spinel Cu2GeO4 (112), slab: large
functional: learned potential, on a structure that it relaxed and DFT didn't
adsorption energy of H2O by a learned potential, on a structure that it relaxed and DFT didn't: -1.82 eV
adsorption energy of NH3 by a learned potential, on a structure that it relaxed and DFT didn't: -2.24 eV
adsorption energy of H2O less that of NH3 by a learned potential, on a structure that it relaxed and DFT didn't: 0.421 eV